Calculated properties

shandite-type Pd$_{3}$Pb$_{2}$Se$_{2}$ | r2SCAN meta-GGA | N_4d(E$_{F}$) of Pd in states/(eV·Pd atom): 0.40 | N_6s(E$_{F}$) of Pb in states/(eV·Pb atom): 0.045 | N_6p(E$_{F}$) of Pb in states/(eV·Pb atom): 0.19 | N_4p(E$_{F}$) of Se in states/(eV·Se atom): 0.37